Simulation summary

Compound & Space group & Case & Functional & Remark & Result \\
\hline
amorphous SiO2 with 4.1 Si-CH3 per nm² & - & etch step (*O)3Si(CH3) + HF(g) → (*O)3SiF + CH4(g) (HF replacing CH3), Si site with initial d(Si–O) = 1.62, 1.64, 1.67 Å and d(Si–C) = 1.85 Å, 1.45 nm² supercell & rev-vdW-DF2//r2SCAN+rVV10 & not checked against measurements; one patch of a glass that a learned potential made; one site of one small amorphous model & adsorption energy of the reactant in the initial state, negative when bound -0.41 eV \\
In2O3 with an amorphous structure & - & In atom (bonded to 5 O at 2.08 to 2.23 Å) (the lower in coupling of 2 such), non-defective cell, melt-quench realization 2 & r2SCAN meta-GGA & such values missed their lab check, which had only other elements; a learned potential made the glass & ¹¹⁵In quadrupolar coupling constant C_Q -206 MHz; quadrupolar asymmetry parameter η_Q 0.81 \\
the gas-phase dissociative ionization e⁻ + SnCl3(OMe) → SnCl3 + OCH3⁺ (rearranged) + 2 e⁻ & - & - & ωB97M-V//ωB97X-D3(BJ) & not checked against measurements & thermodynamic threshold energy at 0 K 10.18 eV \\
amorphous InGaZnO4 with a low mass density of 5.53 g cm⁻³ & - & Ga atom (bonded to 4 O; 3.95 Å from the defect) at interstitial H (charge +1; as a hydroxyl; nearest metals In at 2.6 Å, In at 2.7 Å, Zn at 2.8 Å, Zn at 3.0 Å and In at 3.1 Å) & HSE06 on r2SCAN geometries & such values missed their lab check; a learned potential made the glass & C_Q (e²qQ/h) of ⁷¹Ga -22.4 MHz \\
bare W(110) & - & H2O adsorbed on a full inhibitor layer of chlorotrimethylsilane (bound by SiMe3Cl → SiC3H9* + Cl*; 2.0 per nm²), 1.48 nm² cell & transition-state theory on rev-vdW-DF2//r2SCAN+rVV10 & r2SCAN+rVV10 missed its lab check on layers' densities and losses; includes a rearrangement of the surface & Arrhenius E_des for intact molecular desorption at 250 °C 0.41 eV; log10 of the rate coefficient for molecular desorption in s⁻¹ at 150 °C 11.1; log10 of the rate coefficient for molecular desorption in s⁻¹ at 250 °C 12.1; log10 of the rate coefficient for molecular desorption in s⁻¹ at 350 °C 12.7; log10 of the rate coefficient for molecular desorption in s⁻¹ at 450 °C 13.1 \\
ZrGeTe & P4/nmm & r2SCAN structure & HSE06 hybrid DFT & - & Sharvin conductance per unit area through the (001) plane 0.0721 ×10¹⁵ S/m²; Sharvin conductance per unit area through the (100) plane 0.297 ×10¹⁵ S/m²; Sharvin conductance per unit area through the (110) plane 0.275 ×10¹⁵ S/m²; Sharvin conductance per unit area through the (101) plane 0.282 ×10¹⁵ S/m²; Sharvin conductance per unit area through the (111) plane 0.267 ×10¹⁵ S/m² \\
bare Cu(111) & - & reaction C6H6N* + NH3 → aniline + NH2* at a full inhibitor layer of aniline (bound by aniline → C6H6N* + ½ H2; 5.4 per nm²), 1.48 nm² cell & r2SCAN+rVV10 & the reference surface relaxed to a lower form & H–N separation at the saddle point for the bond that forms 1.35 Å; N–H separation at the saddle point for the bond that breaks 1.24 Å; N-Cu interatomic distance at the TS geometry (shorter of two bonds broken in the reaction) 2.83 Å; nitrogen–copper distance in the transition state for the longer of the two such bonds broken in the reaction 2.89 Å; lower bound on the magnitude of the imaginary vibrational frequency at the transition state 1065 cm^-1; zero-point correction to the activation energy measured from the separated reactants -0.04 eV \\
clean 2×1 two-atomic-layer Ge film on Si(001) & - & reaction SiH2Cl2(g) → SiHCl2* + H* (dissociative adsorption) at the two atoms of one dimer (bare Ge and bare Ge), slab model with a 2.36 nm² lateral cell & r2SCAN+rVV10 & - & TS distance between the Si and Ge atoms that become bonded 2.60 Å; TS distance between the H and Ge atoms that become bonded 1.70 Å; transition-state interatomic distance of the Si–H bond broken in the reaction 1.72 Å; lower bound on the magnitude of the imaginary frequency at the transition state 96 cm^-1 \\
pseudomorphic Au on monolayer WSe2 & - & - & GGA-PBEsol & the same calculation in r2SCAN+rVV10 missed its lab check on wetting & film growth energy per atom for ML 1 with unstrained bulk metal as the reference (negative sign = wetting) 1.44 eV; formation energy per atom of monolayer 2 relative to the unstrained bulk metal 0.14 eV; formation energy per atom of monolayer 3 relative to the unstrained bulk metal 0.01 eV; first-monolayer wetting energy per unit area relative to the bulk metal (negative = wetting) 2.49 J/m²; E_b(1 ML) = (E_slab + N E_atom − E_ML/slab)/N 2.29 eV \\
(0001) face of ruthenium with 25% of its hcp hollows filled by oxygen in a 2×2 superstructure & - & O atom (bonded to 3 Ru of the surface; one of 2 alike) of reacted O2 (split into 2 × O (on Ru)), surface coverage 0.99 nm⁻² & RPBE ΔSCF on r2SCAN+rVV10 geometries & not checked against measurements; other products may be lower & ΔBE(O 1s) vs. O bonded to 2 H in gas-phase H2O, after adding the work function Φ of the adsorbate-free surface -4.86 eV \\
4H-carborundum & P6_3mc & (v(C) + F(C)) complex, 4H polytype, +3 charge state, C1 symmetry & RPBE at r2SCAN's lattice & - & shortest F–Si bond length at the defect 1.896 Å \\
isolated neutral Li–Pt diatomic system & - & lowest-energy state found, zero impact parameter, as a function of c.m. collision energy & scalar-relativistic Hartree-Fock & not checked against measurements; lacks spin-orbit coupling, which matters here & closest-approach distance at 1 eV 1.668 Å; closest-approach distance at 3 eV 1.531 Å; closest-approach distance at 10 eV 1.238 Å; closest-approach distance at 30 eV 0.993 Å; closest-approach distance at 100 eV 0.745 Å \\